Simulation summary

PBEsol gives orthorhombic WMo2Si6 (No. 21) (-1.5% equibiaxial strain in (001)) a V/N of 13.0 A^3/atom.

r2SCAN predicts that NaGdO2 (I41/amd) (+1% biaxial strain in the (001) plane) has a calculated bandgap of 3.98 eV.